DFT results

The reaction F* + H* → HF(g) (recombinative desorption) at the two atoms of one dimer (Ge-F and Ge-H) on Si(001) 2×1 surface without co-adsorbates (2.36 nm² cell) was studied in r2SCAN+rVV10 (remark: not checked against measurements), where its energy of reaction to the separated products equals 1.65 eV, its reaction energy with products still adsorbed equals 1.34 eV and its ΔE_des of the gaseous product equals 0.30 eV. Within rev-vdW-DF2, SiH3SiH2* dissociation into SiH3* and SiH2* on W(110) (remark: not checked against measurements; an adsorbate has partly split) is found to have a reaction energy relative to isolated adsorbed species, without coadsorbate interactions of -0.12 eV. Within optB88-vdW//rev-vdW-DF2, the decomposition of adsorbed SiCl3N(C(CH3)(NCH3))(CH3) to adsorbed SiCl2N(C(CH3)(NCH3))(CH3) and adsorbed Cl over the Ni/Si-terminated (111) surface of NiSi (remark: not checked against measurements; a lower, chelated state may have been missed) is found to have a reaction energy relative to isolated adsorbed species, without coadsorbate interactions of -1.76 eV. Within HSE06-D3(BJ)//r2SCAN+rVV10, the reaction [C3H7O]* + MoO2Cl2 → Cl* + [C3H7O]MoO2Cl at a full inhibitor layer of isopropanol (bound by iPrOH + OH* → C3H7O* + H2O; 3.6 per nm²), less one molecule per cell, on non-crystalline Al2O3 with 7.2 surface OH groups per square nanometer (1.11 nm² cell) (remark: not checked against measurements; one patch of a glass that a learned potential made; the slab has a lower form) is found to have an adsorbed-product state energy with respect to the isolated reactants of -0.92 eV and an overall reaction energy, separated reactants to separated products of -0.15 eV. Within optB88-vdW//rev-vdW-DF2, CH2C(C)CO* dissociation into CH2CC* and CO* on Ru(10-15) (remark: not checked against measurements) is found to have a reaction energy relative to isolated adsorbed species, without coadsorbate interactions of -0.96 eV. Within RPBE//rev-vdW-DF2, the reaction SiHOH* → OH* + SiH* on Si-terminated Mo3Si(110) (remark: not checked against measurements) is found to have a reaction energy relative to isolated adsorbed species, without coadsorbate interactions of 0.28 eV. Within rev-vdW-DF2//r2SCAN+rVV10, the reaction AlMe2(OiPr) → C5H12AlO* + H* (by C-H scission, with the H going to the surface's N; AlMe2(OiPr) = isopropoxodimethylaluminium) on bare TiN(100) (1.16 nm² cell) (remark: not checked against measurements) is found to have an adsorbed-product state energy with respect to the isolated reactants of -1.13 eV. the reaction Al(Me-amd)Cl* → Al(Me-amd)* + Cl* on Al-terminated RuAl(100) (Me-amd: N,N'-dimethylacetamidinate) was studied in optB88-vdW//rev-vdW-DF2 (remark: this method puts whole depositions too far uphill), where its reaction energy relative to isolated adsorbed species, without coadsorbate interactions equals 0.21 eV. Within rev-vdW-DF2//r2SCAN+rVV10, the etch step *OH + *OH → *O + H2O(g) (H2O forming from OH and a neighbouring OH; once the site has reacted with 2 HF) on bare (100)-oriented MgO substrate (1.41 nm² cell) (remark: not checked against measurements; the initial surface may have a lower form) is found to have a reaction energy for infinitely separated products of 1.17 eV and a reaction energy (to the adsorbed products, before desorption) of -0.25 eV. Within optB88-vdW//r2SCAN+rVV10, the reaction Mo(cht)(CO)3 → Mo(cht)(CO)2* + CO (Mo(cht)(CO)3 = tricarbonyl(cycloheptatriene)molybdenum) at a full inhibitor layer of (dimethylamino)trimethylsilane (bound by SiMe3(NMe2) + H* → SiC3H9* + C2H7N; 2.8 per nm²), less one molecule per cell, on non-crystalline SiO2 with 4.1 surface OH groups per square nanometer (1.45 nm² cell) (remark: not checked against measurements; one patch of a glass that a learned potential made; the slab has a lower form) is found to have an adsorbed-product state energy with respect to the isolated reactants of 0.58 eV and an overall reaction energy, separated reactants to separated products of 0.76 eV. Within HSE06-D3(BJ)//r2SCAN+rVV10, the reaction SiH2(g) → SiH2* (addition to dangling bonds; the Si atom bridges the two sites) at an atom of a step's edge and the lower terrace's nearest (bare Si and bare C) on otherwise H-terminated 4H-SiC(000-1) with bilayer steps (2.62 nm² cell) (remark: not checked against measurements; a structure isn't fully relaxed) is found to have a product energy referenced to the separated reactants of -5.71 eV. Within rev-vdW-DF2//r2SCAN+rVV10, the reaction O-H* + HfI4 → O-HfI3* + HI at a full inhibitor layer of ethanol (bound by EtOH + OH* → C2H5O* + H2O; 5.9 per nm²) on non-crystalline HfO2 with 6.7 surface OH groups per square nanometer (1.19 nm² cell) (remark: not checked against measurements; one patch of a glass that a learned potential made) is found to have an adsorbed-product state energy with respect to the isolated reactants of 0.53 eV.